First-principles data

formula	case	method	result
the second transition state in the aqueous cleavage of the Si-Si bond of SiH2-SiH2 in the ring SiH2(SiH2)3 (a cluster model of amorphous silicon) by HF2⁻	3 further explicit waters, etchant at 1 mol/L, associative path; at this point: Si-Si breaks	B3LYP-D4/C-PCM	length of the Si–Si bond to the leaving group 2.906 Å; magnitude of the unstable-mode frequency 53 cm^-1
the first transition state in the aqueous oxidation of the Si-Si bond of Si(OSiH3)2(SiH3)-SiH3 (a cluster model of silicon under its native oxide) by peracetic acid	3 further explicit waters, etchant at 1 mol/L, multistep oxidation; at this point: Si-O forms and 3 H transfers	B3LYP-D4/C-PCM	length of the Si–Si bond to the leaving group 2.353 Å; magnitude of the unstable-mode frequency 546 cm^-1; length of the forming Si–O bond 2.019 Å; angle between the forming bond and the leaving-group bond 85 degrees
the first intermediate in the aqueous cleavage of the Si-Si bond of Si(SiH3)2(OH)-SiH3 (a cluster model of silicon) by F⁻	6 further explicit waters, etchant at 1 mol/L, associative path; at this point: adduct	B3LYP-D4/C-PCM	length of the Si–Si bond to the leaving group 2.477 Å; interatomic distance between Si and F in the new bond 1.847 Å; angle between the newly formed bond and the leaving-group bond 178 degrees
reactant complex of the gas-phase oxidative addition WCp2 + Si2H6 → W(SiH3)2Cp2	S = 1	ωB97X-D3(BJ)	scissile Si–Si bond distance 2.33 Å; bond order (Mayer) of the cleaving Si–Si bond 0.93; W-Si distance, shorter of the reaction's new bonds 4.35 Å; Mayer bond order of the shorter W-Si bond formed in the reaction 0.00; bond distance d_W–Si of the longer bond created by the reaction 4.37 Å; bond order from Mayer analysis of the longer W–Si bond formed on going from reactants to products 0.00
the second transition state in the aqueous cleavage of the Si-Si bond of Si(GeH3)2(OH)-SiH3 (a cluster model of SiGe) by F⁻	3 further explicit waters, etchant at 1 mol/L, associative path; at this point: Si-Si breaks	B3LYP-D4/C-PCM	length of the Si–Si bond to the leaving group 3.689 Å; magnitude of the unstable-mode frequency 39 cm^-1
intermediate in the aqueous oxidation of the Si-Si bond of Si(SiH3)F2-SiH3 (a cluster model of silicon) by Cl2	3 further explicit waters, etchant at 1 mol/L, multistep oxidation; at this point: adduct	B3LYP-D4/C-PCM	length of the Si–Si bond to the leaving group 2.356 Å; interatomic distance between Si and O in the new bond 1.720 Å; angle between the newly formed bond and the leaving-group bond 117 degrees
third transition state in the aqueous cleavage of the Si-Si bond of Si(SiH3)2(OH)-SiH3 (a cluster model of silicon) by HO2⁻ (keeping its O-O bond)	3 further explicit waters, etchant at 1 mol/L, associative path; at this point: H transfer	B3LYP-D4/C-PCM	length of the Si–Si bond to the leaving group 3.976 Å; magnitude of the unstable-mode frequency 932 cm^-1
intermediate in the aqueous cleavage of the Si-Si bond of Si(SiH3)3-SiH3 (a cluster model of silicon) by F⁻	3 further explicit waters, etchant at 1 mol/L, direct path with no adduct; at this point: with the bond broken and a new group on the center	B3LYP-D4/C-PCM	length of the Si–Si bond to the leaving group 3.584 Å; interatomic distance between Si and F in the new bond 1.695 Å; angle between the newly formed bond and the leaving-group bond 169 degrees
first transition state in the aqueous oxidation of the Si-Si bond of SiH(SiH3)(OH)-SiH3 (a cluster model of silicon) by peracetic acid	3 further explicit waters, etchant at 1 mol/L, multistep oxidation; at this point: Si-O forms and 2 H transfers	B3LYP-D4/C-PCM	length of the Si–Si bond to the leaving group 2.370 Å; magnitude of the unstable-mode frequency 512 cm^-1; length of the forming Si–O bond 2.041 Å; angle between the forming bond and the leaving-group bond 89 degrees
gaseous Si(SiH3)Cl2⁺	singlet, cation of: dichloro(silyl)silicon	ωB97X-D3(BJ)	Si–Si distance 2.359 Å; center–ligand internuclear distance R(Si–Cl) 1.966 Å; Cl-Si-Cl angle (at the central atom) 115 degrees; smallest Cl-Si-Si angle (at the central atom) 122 degrees; largest Cl-Si-Si angle (at the central atom) 123 degrees
second transition state in the aqueous cleavage of the Si-Si bond of SiH3-SiH3 (a cluster model of silicon) by water (helped by ethylenediamine)	3 further explicit waters, etchant at 1 mol/L, associative path; at this point: Si-Si breaks	B3LYP-D4/C-PCM	length of the Si–Si bond to the leaving group 2.739 Å; magnitude of the unstable-mode frequency 105 cm^-1
the second transition state in the aqueous cleavage of the Si-Si bond of SiH(OH)2-SiH3 (a cluster model of silicon) by HF2⁻	3 further explicit waters, etchant at 1 mol/L, associative path; at this point: Si-Si breaks	B3LYP-D4/C-PCM	length of the Si–Si bond to the leaving group 3.188 Å; magnitude of the unstable-mode frequency 119 cm^-1